First-principles data

compound	space group	theory	remark	E$_f$ [eV/atom]	experiment
trigonal BaLaIr	#156	hybrid DFT (HSE06)	-	-0.44	-
Ge3SeTe2	C2/c	MS2	doubtful: it includes the strain energy of another functional's geometry	-0.10	-
hexagonal InN	#187	DFT (LDA)	-	0.40	InN (P63mc): formation enthalpy = -4.2 kcal/mol (298 K)
orthorhombic ScAlSi	#63	rSCAN	-	-0.64	-
tetragonal TiNi$_5$Al$_4$	#123	r²SCAN+rVV10	-	-0.61	-
tetragonal YIr$_2$Ga$_2$	#139	DFT (r2SCAN)	-	-0.80	-
BaSrI2Cl2	R3m	r²SCAN+D3(BJ)-ATM	-	-2.52	-
trigonal ordered Ge$_{0.5}$Sn$_{0.5}$PbC	#156	DFT (LDA)	doubtful: it includes the strain energy of another functional's geometry	1.02	-
trigonal ordered Ga$_{0.5}$Al$_{0.5}$P$_{0.75}$As$_{0.25}$	#156	PBEsol+D3	doubtful: it includes the strain energy of another functional's geometry	-0.45	-
orthorhombic CsBeBr$_3$	#36	DFT (r2SCAN)	-	-1.68	-
tetragonal TiTaMg$_2$	#123	hybrid DFT (HSE06)	doubtful	0.27	-
trigonal SrAg$_2$S$_2$	#164	DFT (r2SCAN)	-	-1.06	-
Sc2WMo	P4mm	DFT (LDA)	-	0.03	-
TiPtIn	P63/mmc	r²SCAN+rVV10	-	-0.66	-
monoclinic CaPbCdO$_2$Cl$_2$	#8	DFT (r2SCAN)	-	-1.92	-
rhombohedral SrMgPdZn	#160	hybrid DFT (HSE06)	-	-0.49	-